orthorhombic Y$_3$CTe in Cmcm, No. 63
functional: r²SCAN
volumetric mass density: 5.74 g/cm³
energy relative to competing phases: -21 meV atom⁻¹
cohesive energy per atom: 5.35 eV atom⁻¹
total density of states (TDOS) at E$_F$: 0.52 per eV per atom

cubic ordered In$_{0.75}$Ga$_{0.25}$Sb in P$\bar{4}$3m, No. 215
functional: r²SCAN+rVV10 with the gap of HSE06, with independent particles
imaginary refractive index k of the film at 193 nm: 2.30
refractive index n of the film at 193 nm: 0.85